Simulation summary

rev-vdW-DF2//r2SCAN+rVV10 gives butylamine adsorbed on amorphous SiO2 with a methylated surface, used as a model of SiOCH, having 2.8 Si-CH3 and 1.4 OH per square nanometer (1.45 nm² surface unit cell) (remark: not checked against measurements; one patch of a glass that a learned potential made; the slab may have a lower form) a molecular adsorption energy (negative if bound) of -1.03 eV. HSE06 ΔSCF on r2SCAN geometries predicts that Zn substituting for Si in 4H-SiC (4H polytype, charge -2, on the Si site with 4 C at 1.89 to 1.90 Å, atom: C with 3 Si at 1.82 Å and 1 Zn at 2.03 Å, 2.0 Å from the defect) (remark: such values missed their lab check) has a core-level C 1s binding-energy shift (relative to the same site in the perfect crystal) of -1.81 eV and a core-level C 1s binding-energy shift (relative to the mean over C's sites in the perfect crystal) of -1.78 eV. r2SCAN+rVV10 with HSE06 band edges predicts that Cl substituting for N in hexagonal BN (remark: an unsure finite-size correction; a charge may not be stable; the host's gap may be too narrow) has a transition level above valence band (+2/+1) of 1.91 eV and a transition level below conduction band (+2/+1) of 3.60 eV. r²SCAN predicts that an interstitial Ca atom in normal-density a-SiO2 generated by bond switching (charge state +2, averaged over the lowest-energy site in each cell) (remark: the glass is a bond-switching model) has a Bader charge of Ca of 1.71 e and a net spin moment of 0 μB.